DFT results

Formula	Space group	Case	Theory	Density of states N(E) averaged over approximately EF ± 0.2 eV [states/eV per atom]	Spin polarisation in the vicinity of the Fermi level [%]	Maximum site-projected spin moment [μ_B]	Mean in-plane stress σ∥ (positive = tensile) [GPa]
FeCo2NiB4	Pm	-3% biaxial strain in the (100) plane	DFT (PBE)	0.283	-23.48	0.309	-15.42